Computed values

r2SCAN predicts that Ni6BP2 (space group P-62m, no. 189) has a phonon-limited resistivity at 300 K of 12.0 μΩ cm. r2SCAN gives bismuth dioxide (BiO2) (space group P4_2/mnm, no. 136) (remark: has imaginary modes) a most imaginary phonon frequency of -402 cm-1.